Calculated properties

crystal  space group  system  functional  result  experiment
rhombohedral Al2SeS  R3m  free-standing 2D crystal, N = 2 layers  HSE06@PBE  computed Eg 2.4 eV  -
Rb2PtC2  P-3m1  -  PBE  maximum zone-centre vibrational frequency of the computational cell 1794 cm⁻¹  -
B4 MgO  -  neutral Mg vacancy, supercell of 36 atoms  HSE06  computed largest eigenvalue gap in the neighborhood of the Fermi level 3.618 eV; computed energy separation between the highest filled and lowest empty states 0.016 eV; total spin moment per cell 2 Bohr magnetons; maximum local spin moment 0.396 Bohr magnetons  undoped MgO (Fm-3m): band gap 7.7 eV (direct, optical)
β-Si3N4(0001) surface  -  film thickness 7.3 Å  PBE  conduction band minimum below the vacuum level 3.9 eV  Si3N4 (amorphous): electron affinity 2 eV